At the HSE06 on r2SCAN geometries level, an O atom (bonded to 4 In; 3.48 Å from the defect) at an O vacancy (charge 0; the missing O was bonded to 3 In and 1 Zn; nearest metals In at 1.6 Å, Zn at 1.8 Å, In at 2.0 Å, In at 2.9 Å and In at 3.7 Å) in amorphous In-Zn-O with In:Zn = 2:1 (remark: such values missed their lab check; a learned potential made the glass; includes a lasting rearrangement of the glass) shows a quadrupole coupling C_Q of ¹⁷O of 3.54 MHz.

According to HSE, Y on In's site in bixbyite In2O3 (Ia-3) (C2-symmetric In site, charge +2) has a distance from Y to O (the 2 nearest O) of 2.19 Å, a stretching force constant between Y and O (the 2 nearest O) of 7.3 eV/Å², a distance from Y to O (the 3rd to 4th nearest O) of 2.21 Å, a stretching force constant between Y and O (the 3rd to 4th nearest O) of 7.2 eV/Å², a distance from Y to O (the 5th to 6th nearest O) of 2.21 Å and a stretching force constant between Y and O (the 5th to 6th nearest O) of 5.6 eV/Å².

According to DD-PBE0 on HSE06 geometries, a complex of niobium on the zirconium site and the oxygen vacancy (NbZr–VO) in m-O2Zr (charge -2, spin 1/2, on the O site with 4 Zr at a mean 2.21 Å, about C1 symmetry, nucleus: Nb with 6 O at 2.07 to 2.36 Å, part of the defect and with the most spin) has a net spin on the atom (in its Voronoi cell) of 0.848 electrons.

At the HSE level, gallium on the silicon site (GaSi) in 3C-CSi (F-43m, cubic) (3C polytype, charge 0, spin 1/2, about C3v symmetry, nucleus: Si with 4 C at 1.86 to 1.90 Å, 1.86 Å from the atom with the most spin, mean of 3 alike) (remark: the isotropic part lacks core polarization) shows a principal ²⁹Si hyperfine value (smallest in size) of 20.3 MHz, a principal ²⁹Si hyperfine value (middle in size) of 22.2 MHz and a principal ²⁹Si hyperfine value (largest in size) of 23.3 MHz.

At the DFT-LDA level, Hf0.5Zr0.5O2 (polar orthorhombic Pca2₁) doped with Ca on 6.25% of the cation sublattice and charge-balanced by vacancies on 3.12% of O sites (film constrained in plane to the (001) net of the polar phase, biaxially strained by -2%, own lowest-energy orientation, alloy modeled by one Hf15Zr15Ca2O62 SQS) (remark: not checked against measurements) shows a shortest edge of the pseudocubic cell of 4.902 Å, a middle edge of the pseudocubic cell of 5.097 Å and a longest edge of the pseudocubic cell of 5.232 Å.

At the PBEsol on HSE06 geometries level, a complex of tantalum on the hafnium site and yttrium on the hafnium site (TaHf–YHf) in o-HfO2 (Pca21, orthorhombic) (charge -1, spin 1/2, about C1 symmetry, nucleus: Hf with 7 O at 1.99 to 2.25 Å, 3.93 Å from the atom with the most spin) (remark: the electron may be partly the host's own) shows a net spin on the atom (in its Voronoi cell) of 0.008 electrons.

At the transition-state theory with Eckart tunneling on r2SCAN-D4//ωB97X-D3(BJ) level, the gas-phase protolysis Rh(acac)(cod) + (CH3)2NNH2 → Rh(CH3N(CH3)NH)(cod) + Hacac (Hacac: acetylacetone (enol), acac: acetylacetonate, cod: 1,5-cyclooctadiene) (remark: the same calculation in ωB97M-V missed its lab check on rates) shows a log10 of the rate constant in cm³ molecule⁻¹ s⁻¹ (100 °C, high-pressure limit) of -26.2, a log10 of the rate constant in cm³ molecule⁻¹ s⁻¹ (200 °C, high-pressure limit) of -24.1, a log10 of the rate constant in cm³ molecule⁻¹ s⁻¹ (300 °C, high-pressure limit) of -22.7 and a log10 of the rate constant in cm³ molecule⁻¹ s⁻¹ (400 °C, high-pressure limit) of -21.6.

According to r2SCAN+rVV10, polar orthorhombic (Pca21) Hf0.5Zr0.5O2 with Al on 12.5% of the cation sites and compensating vacancies on 3.12% of the O sites (clamped to the polar phase's (111) plane at 0% biaxial strain, in its own lowest orientation, one quasi-random Hf14Zr14Al4O62 cell) (remark: the best-oriented polar phase is strongly distorted) has a mean Bader charge of Al of 2.59 e, a mean Bader charge of Hf of 2.72 e, a mean Bader charge of Zr of 2.68 e and a mean Bader charge of O of -1.39 e.

According to harmonic transition-state theory on r2SCAN+rVV10//rev-vdW-DF2, the bond scission of adsorbed WI2 that gives WI* and I* on tungsten (110) (remark: the same calculation in rev-vdW-DF2 missed its lab check on barriers; a bond is so stretched that an adsorbate may be little more than its pieces; the barrier may be too low, as DFT didn't follow the whole path) has a log10 of the forward rate constant in s⁻¹ (200 °C) of 10.3, a log10 of the forward rate constant in s⁻¹ (300 °C) of 10.6 and a log10 of the forward rate constant in s⁻¹ (400 °C) of 10.8.

At the GGA-PBEsol level, Mg GB diffusion in bcc Mo (along the Σ3(111)[1-10] STGB) (remark: the same calculation in r2SCAN missed its lab check) shows an energy of the substitutional Mg above the most stable state of Mg there of 0.00 eV, an energy of the pair of substitutional Mg and a vacancy on Mo sites above the most stable state of Mg there of 0.97 eV and an energy of the Mg interstitial or interstitialcy above the most stable state of Mg there of 1.03 eV.

At the DFT-LDA level, the polar Pca2₁ phase of ZrO2 with 3.12 cat.% Sr and 3.12 cat.% W (no applied stress, Zr30SrWO64 quasirandom supercell (one configuration), homogeneous reversal via polar-spacer layer interchange) (remark: not checked against measurements) shows a switching barrier of 30.1 meV per formula unit, an energy of the reversed state relative to the start, with the dopants left in place of -0.1 meV per formula unit and a spontaneous polarization (half the charge switched along c) of 55.6 μC/cm².

At the BEEF-vdW on rev-vdW-DF2 geometries level, an ordered monolayer of the thiol C10H5F17S (R-SH → RS* + ½ H2, R = 1H,1H,2H,2H-perfluorodecyl) on bare Ir(111) substrate (coverage 3.14 molecules nm⁻², 2 per surface cell) (remark: not checked against measurements; a thicker slab probably binds a little more strongly) shows a reaction energy per molecule (from the uncoated surface and the gas, negative if favourable) of -2.18 eV.